Computed values

Compound & Space group & Method & Density of electronic states g(E) within roughly 0.4 eV on either side of the Fermi level [states/eV per atom] \\
\hline
Y$_{2}$SiS & C2/m & rSCAN & 0.206 \\
BaPdSe & Cmcm & optB88-vdW & 0.066 \\